Computed values

F-43m BeS(110) on Fd-3m ZnGa2O4(110) was studied in r2SCAN+rVV10, where its work of separation W_sep equals 1.44 J m⁻², its closest atomic contact across the interface equals 1.53 Å and its interface dipole equals 0.179 eV.
orthorhombic FeP2(010) covered by cubic CaS(100), coincidence cell 2 was studied in r2SCAN+rVV10, where its work of separation W_sep equals 0.507 J m⁻², its closest atomic contact across the interface equals 2.19 Å and its interface dipole equals -1.60 eV.
Within r2SCAN+rVV10, tetragonal SnO2(101) covered by trigonal Ta2C(01-11) (remark: this method failed a lab check: work of separation) is found to have a work of separation W_sep of 4.07 J m⁻².
tetragonal Zr3GeO8(001) covered by hexagonal ZnO(10-10) was studied in r2SCAN+rVV10, where its work of separation W_sep equals 1.39 J m⁻², its closest atomic contact across the interface equals 1.95 Å and its interface dipole equals -0.679 eV.
tetragonal Si3Ge(112) [diamond structure (110)] covered by hexagonal MoS2(0001) was studied in r2SCAN+rVV10, where its work of separation W_sep equals 0.292 J m⁻², its closest atomic contact across the interface equals 3.14 Å and its interface dipole equals 0.168 eV.
Within r2SCAN+rVV10, GaSe(0001) [P6_3/mmc] covered by cubic NaBr(110) is found to have a work of separation W_sep of 0.193 J m⁻², a closest atomic contact across the interface of 3.37 Å and an interface dipole of 0.167 eV.
Within r2SCAN+rVV10, orthorhombic YAlO3(001) covered by fluorite CaF2(110) is found to have a work of separation W_sep of 1.44 J m⁻², a closest atomic contact across the interface of 2.24 Å and an interface dipole of -2.81 eV.
Within r2SCAN+rVV10, orthorhombic Te2SO7(010) covered by tetragonal ZnF2(101), coincidence cell 3 is found to have a work of separation W_sep of 0.288 J m⁻², a closest atomic contact across the interface of 2.15 Å and an interface dipole of 0.743 eV.